crystal & space group & system & theory & wire-grid polarizer extinction ratio at 248 nm [dB] & optical transmission through the wire-grid polarizer (WGP) at 248 nm [%] \\
\hline
La$_{6}$O$_{12}$Os & No. 148 & gap: own, wavelength: 248, period: 100, width: 30, height: 150 & Meep, on r2SCAN & 4.0 & 86 \\
NiO$_{5}$Te$_{2}$ & No. 62 & - & Meep, on r2SCAN+U with the gap of HSE06 & 14.5 & 61 \\
CrInNi$_{6}$ & No. 123 & - & Meep, on r2SCAN & 21.7 & 43 \\
Cu$_{2}$NiO$_{4}$Sn & No. 10 & gap: G0W0, wavelength: 248, period: 100, width: 30, height: 150 & Meep, on r2SCAN with the gap of VASP's G0W0 from r2SCAN & 36.9 & 44 \\
GdO$_{4}$Pd$_{2}$ & No. 88 & - & Meep, on r2SCAN & 17.5 & 50 \\
inverse spinel NiFe2O4 & Imma & gap: G0W0, wavelength: 248, period: 100, width: 30, height: 150 & Meep, on r2SCAN+U with the gap of VASP's G0W0 from r2SCAN & 21.9 & 47 \\
GaO$_{7}$Sr$_{3}$W & No. 107 & - & Meep, on r2SCAN+U with the gap of HSE06 & 18.0 & 56 \\
Na$_{3}$O$_{16}$Ti$_{8}$ & No. 6 & - & Meep, on r2SCAN & 32.1 & 45 \\
TcTiW & No. 63 & - & Meep, on r2SCAN & 33.8 & 56 \\
VCo & Pm-3m & - & Meep, on r2SCAN & 27.2 & 59 \\
B$_{2}$TiW & No. 38 & - & Meep, on r2SCAN & 36.6 & 44 \\
ordered Hf$_{0.5}$Ti$_{0.5}$C & No. 166 & - & Meep, on r2SCAN+rVV10 & 34.8 & 44 \\
Ti3Sn7O20 & Cmmm & - & Meep, on r2SCAN with the gap of HSE06 & 19.5 & 54 \\
Ga$_{3}$OTi$_{5}$ & No. 193 & gap: HSE06, wavelength: 248, period: 100, width: 30, height: 150 & Meep, on PBEsol & 30.0 & 44 \\
Cu$_{3}$Ho$_{4}$Pt & No. 6 & - & Meep, on r2SCAN & 22.4 & 45 \\
AlOSr$_{3}$ & No. 221 & - & Meep, on r2SCAN & 11.6 & 37 \\
CuGdO$_{8}$W$_{2}$ & No. 2 & - & Meep, on r2SCAN+U with the gap of HSE06 & 3.1 & 88 \\
GeRu$_{7}$ & No. 65 & - & Meep, on r2SCAN & 26.7 & 59 \\
Al$_{3}$FeMn$_{2}$ & No. 12 & - & Meep, on r2SCAN & 32.7 & 45 \\
O$_{13}$Sr$_{2}$Ti$_{6}$ & No. 12 & gap: own, wavelength: 248, period: 100, width: 30, height: 150 & Meep, on r2SCAN & 28.3 & 46 \\
O$_{4}$RuSb & No. 109 & - & Meep, on r2SCAN with the gap of HSE06 & 13.0 & 61 \\
Hg12Sb & Im-3 & - & Meep, on r2SCAN & 13.0 & 42 \\
fingerite (Cu$_{11}$O$_{26}$V$_{6}$) & - & - & Meep, on r2SCAN+U with the gap of HSE06 & 19.0 & 54 \\
BiCuSr & No. 194 & - & Meep, on r2SCAN & 25.0 & 44 \\
Cu$_{2}$MgSe$_{4}$Si & No. 121 & - & Meep, on r2SCAN with the gap of HSE06 & 37.5 & 44 \\
ordered Hf$_{0.75}$Zr$_{0.25}$C & No. 221 & gap: HSE06, wavelength: 248, period: 100, width: 30, height: 150 & Meep, on PBEsol & 38.0 & 43 \\
Au$_{4}$Ba$_{5}$ & No. 64 & gap: HSE06, wavelength: 248, period: 100, width: 30, height: 150 & Meep, on PBEsol & 23.6 & 44 \\
FeIrO$_{6}$Sr & No. 149 & - & Meep, on r2SCAN with the gap of HSE06 & 12.2 & 49 \\
L12 AlCu$_{3}$ & - & - & Meep, on r2SCAN & 23.3 & 44 \\
VSbO5 & C2/c & - & Meep, on r2SCAN+U with the gap of HSE06 & 14.5 & 61 \\
As$_{3}$Se$_{4}$ & No. 12 & - & Meep, on r2SCAN+rVV10 & 13.9 & 45 \\
IrHfBa$_2$O$_6$ & No. 225 & - & Meep, on r2SCAN & 18.0 & 54 \\